Simulation summary

Within r2SCAN meta-GGA, interstitial Mo in ferroelectric LiNbO3 (space group R3c) (remark: the guest may have taken a host atom's site) is found to have a shortest Mo–O bond length, q = +2 of 2.05 Å.